HfV$_8$Mo$_2$W in P3m1
functional: WC
density of states N(E) averaged over approximately E$_F$ ± 0.4 eV: 0.809 states/eV per atom

VPt$_2$S$_6$ in R-3, ISPIN = 1
functional: LDA
density of states N(E) averaged over approximately E$_F$ ± 0.4 eV: 0.764 states/eV per atom

LaCu$_2$BiO$_2$Te$_2$ in Cmm2, P4mm-ordered
functional: SOGGA
density of states N(E) averaged over approximately E$_F$ ± 0.4 eV: 0.116 states/eV per atom

CuSn$_2$Zn$_3$O$_6$ in P4mm
functional: rev-vdW-DF2
density of states N(E) averaged over approximately E$_F$ ± 0.4 eV: 0.115 states/eV per atom
spin polarization ratio near the Fermi energy: -6.82 %
highest spin magnetic moment among all atomic sites: 0.123 μB